First-principles data

With r²SCAN on r²SCAN+rVV10 geometries, we obtain for a vacuum-separated HfO2 (101) slab containing 3 cation layers and constructed from the monoclinic structure (space group P21/c) (pristine surface) (remark: not checked against measurements; the film left that phase as it relaxed, and what it became depends on the search) a slab energy in excess of the bulk crystal divided by the total area of both surfaces of 1.302 J/m² and an E_rel (reference: bulk monoclinic P21/c) of 1106.1 meV per cation.